DFT results

Q: What does r²SCAN+rVV10 give for Cu (111) [Fm3̄m] on top of ZnTiO₃ (0001) [R3̄]?
A: The shortest distance across is 2.30 Å and the interface dipole is 0.635 eV.